Calculated properties

r2SCAN, harmonic gives TaOsSb (tantalum osmium antimonide) (space group F-43m) (element: Sb) a lowest zone-center optical phonon frequency from r2SCAN (imaginary modes shown as negative) of 160 1/cm, a r2SCAN frequency of the highest-lying Γ phonon before the LO-TO correction of 200 1/cm, a minimum r2SCAN phonon frequency at cell-doubling zone-boundary points (negative if imaginary) of 96 1/cm, a frequency of the most unstable phonon mode from r2SCAN (negative, or 0 if all modes are stable) of 0 1/cm, a phonon cutoff frequency from r2SCAN of 247 1/cm and a r²SCAN mean phonon frequency of 158 1/cm. r2SCAN, harmonic predicts that BaHgSbH (space group P3m1) (element: Ba) has a lowest zone-center optical phonon frequency from r2SCAN (imaginary modes shown as negative) of 74 1/cm, a r2SCAN frequency of the highest-lying Γ phonon before the LO-TO correction of 1019 1/cm, a minimum r2SCAN phonon frequency at cell-doubling zone-boundary points (negative if imaginary) of 28 1/cm, a frequency of the most unstable phonon mode from r2SCAN (negative, or 0 if all modes are stable) of 0 1/cm, a phonon cutoff frequency from r2SCAN of 1133 1/cm and a r²SCAN mean phonon frequency of 257 1/cm. r2SCAN+rVV10, harmonic predicts that KCuTe (potassium copper telluride) (space group P63/mmc) (element: Cu) has a lowest zone-center optical phonon frequency from r2SCAN (imaginary modes shown as negative) of 45 1/cm, a r2SCAN frequency of the highest-lying Γ phonon before the LO-TO correction of 183 1/cm, a minimum r2SCAN phonon frequency at cell-doubling zone-boundary points (negative if imaginary) of 30 1/cm, a frequency of the most unstable phonon mode from r2SCAN (negative, or 0 if all modes are stable) of 0 1/cm, a phonon cutoff frequency from r2SCAN of 194 1/cm and a r²SCAN mean phonon frequency of 115 1/cm. r2SCAN+rVV10, harmonic predicts that TcRhSb2 (technetium rhodium antimonide) (space group Pmn21) (element: Sb) has a lowest zone-center optical phonon frequency from r2SCAN (imaginary modes shown as negative) of 87 1/cm, a r2SCAN frequency of the highest-lying Γ phonon before the LO-TO correction of 251 1/cm, a minimum r2SCAN phonon frequency at cell-doubling zone-boundary points (negative if imaginary) of 64 1/cm, a frequency of the most unstable phonon mode from r2SCAN (negative, or 0 if all modes are stable) of 0 1/cm, a phonon cutoff frequency from r2SCAN of 271 1/cm and a r²SCAN mean phonon frequency of 162 1/cm.